Simulation summary

- InN2Y (No. 164), at a pressure of 8 GPa: DFT (PBEsol) calculated band gap 0.72 eV